Computed values

We ran r2SCAN on RhPd7S8 in P-4, tetragonal and found that its density is 6.61 g/cm³ and its cohesive energy is 4.05 eV/atom.
We ran r2SCAN on AgAcO3 in Pnma, orthorhombic and found that its density is 8.33 g/cm³, its energy above competing phases is 54 meV/atom and its cohesive energy is 4.92 eV/atom.
We ran r2SCAN on Ta9W18C18N9H in Amm2, orthorhombic (no spin) and found that its density is 15.34 g/cm³, its cohesive energy is 7.74 eV/atom and its states at Fermi level is 0.074 per eV per atom.
We ran r2SCAN on Al3CoSi2O10 in Pca2_1, orthorhombic and found that its density is 3.59 g/cm³, its energy above competing phases is 40 meV/atom and its cohesive energy is 6.18 eV/atom.
We ran r2SCAN+rVV10 on BaIr4Al4 in P4/mmm and found that its density is 10.60 g/cm³, its energy above competing phases is 31 meV/atom, its cohesive energy is 6.16 eV/atom and its states at Fermi level is 0.23 per eV per atom.
We ran r2SCAN on HfNa8O6 in R-3, rhombohedral and found that its density is 4.00 g/cm³, its energy above competing phases is 54 meV/atom and its cohesive energy is 4.03 eV/atom.
We ran r2SCAN on cotunnite HfO2 in Pnma, orthorhombic and found that its density is 11.76 g/cm³, its energy above competing phases is 116 meV/atom and its cohesive energy is 7.70 eV/atom. Measurements on HfO2 (monoclinic, P21/c) find a cohesive energy of 7.81 eV per atom (atomization enthalpy at 298 K, thermochemical cycle). Measurements on HfO2 (tetragonal, P42/nmc) find a density of 10010 kg/m³, or 10.01 g/cm³.
We ran r2SCAN on Mg3Mo4N8 in P63/mmc and found that its density is 6.14 g/cm³, its energy above competing phases is 99 meV/atom, its cohesive energy is 5.24 eV/atom and its states at Fermi level is 0.29 per eV per atom.
When Zr3ScN3 in Pm-3m, cubic is calculated with r2SCAN, the density is 6.31 g/cm³, the energy above competing phases is 104 meV/atom, the cohesive energy is 6.76 eV/atom and the states at Fermi level is 0.63 per eV per atom.
We ran r2SCAN on ZnSc3N in Pm-3m, cubic and found that its density is 4.21 g/cm³, its energy above competing phases is 11 meV/atom, its cohesive energy is 4.77 eV/atom and its states at Fermi level is 0.23 per eV per atom.
When NaSbTe2 in Fd-3m is calculated with r2SCAN+rVV10, the density is 5.37 g/cm³, the energy above competing phases is -26 meV/atom and the cohesive energy is 2.76 eV/atom. Experiment gives NaSbTe2 (cubic, Fm-3m) a density of 5.24 g/cm³ (calculated from lattice parameters; quenched, metastable).
When MgNiIn4Al4F30 in P-1 (no spin) is calculated with r2SCAN+rVV10, the density is 4.27 g/cm³ and the cohesive energy is 4.67 eV/atom.
When BeMgSi2P4 in I-4, tetragonal is calculated with r2SCAN, the density is 2.36 g/cm³, the energy above competing phases is 52 meV/atom and the cohesive energy is 3.99 eV/atom.
When PtNi3Si4 in P2_1/m, monoclinic is calculated with r2SCAN, the density is 7.89 g/cm³, the energy above competing phases is 6 meV/atom, the cohesive energy is 5.32 eV/atom and the states at Fermi level is 0.27 per eV per atom.
We ran r2SCAN on InNaB2N2 in P6_3/mmc, hexagonal and found that its density is 2.97 g/cm³, its energy above competing phases is 47 meV/atom, its cohesive energy is 5.20 eV/atom and its states at Fermi level is 0.03 per eV per atom.
We ran r2SCAN on GaYLa2 in P4/mmm, tetragonal and found that its density is 6.29 g/cm³, its energy above competing phases is 120 meV/atom, its cohesive energy is 3.98 eV/atom and its states at Fermi level is 0.93 per eV per atom.